Computed values

| Formula | Case | Method | Remark | Atoms-in-molecules (AIM) charge of the reacting Cu atom at the transition state [e] | Atoms-in-molecules (AIM) charge of the reacting C atom at the transition state [e] | Atoms-in-molecules (AIM) charge of the reacting H atom at the transition state [e] |
|---|---|---|---|---|---|---|
| clean Cu(111) surface | reaction Hf(NMe2)4 → C8H23HfN4* + H* (by C-H scission; Hf(NMe2)4 = tetrakis(dimethylamido)hafnium) at a full inhibitor layer of methanethiol (bound by MeSH → CH3S* + ½ H2; 6.1 per nm²), 1.48 nm² surface unit cell | r²SCAN+rVV10 | an unconfirmed saddle; the inhibitors move aside, over an unknown barrier | 0.08 | 0.54 | -0.18 |